- CsCl-type RhMg, (110) surface plane, 8.8 Å thick film: PBE workfunction 4.26 eV
- GeSb<sub>2</sub>Se<sub>2</sub>Te<sub>2</sub> (#160), sheet, 1L: PBEsol (remark: doubtful) EA 4.55 eV
- Al<sub>6</sub>InCd<sub>2</sub>Sr<sub>3</sub>Sb<sub>3</sub> (#157): PBEsol density of electronic states g(E) within roughly 0.4 eV on either side of the Fermi level 0.323 states/eV per atom
- MgAu2SiS4 (Pmn21), sheet, 2 layers: PBE+D3(BJ) ionization potential (IP) 5.32 eV
- Mg<sub>8</sub>Te<sub>3</sub>SSe<sub>4</sub> (#166): PBEsol volume per atom 22.0 A^3/atom
- In<sub>2</sub>Mg<sub>2</sub>Ba<sub>4</sub>Si<sub>3</sub>Ge (#42): PBEsol density of electronic states g(E) within roughly 0.4 eV on either side of the Fermi level 0.489 states/eV per atom
- CoRh (#194): MACE-MPA-0 (machine-learned potential) (remark: without LO-TO splitting) highest phonon wavenumber at q = 0 (without LO–TO splitting) 251 cm⁻¹
- Ti<sub>3</sub>SrBa<sub>2</sub>O<sub>9</sub> (#164): rigid-ion Morse (force field) volume per atom 12.6 A^3/atom
- spinel zinc indate, neutral Zn-on-In antisite (Zn<sub>In</sub>), 28-atom cell, chemical potentials of the pure elements: PBE+D3(BJ) (remark: doubtful: it includes the strain energy of another functional's geometry) ΔE<sub>f</sub> 2.15 eV
- indium monobismuthide (#129), (100) surface plane, 12.4 Å thick film: AM05 (remark: doubtful: it includes the strain energy of another functional's geometry) surface formation energy 0.45 J m⁻²
- Fe6Co4NiPd (I4/mmm): LAK magnetic moment per atom 2.18 μB/atom
- Mo<sub>2</sub>AlW<sub>3</sub>N<sub>6</sub> (#8), neutral Mo-site vacancy (V<sub>Mo</sub>) (site 2 of 2), 36-atom supercell: PBE mean outward NN displacement Δr around the defect -0.012 angstrom, displacement d<sub>max</sub> of the most displaced host atom 0.179 angstrom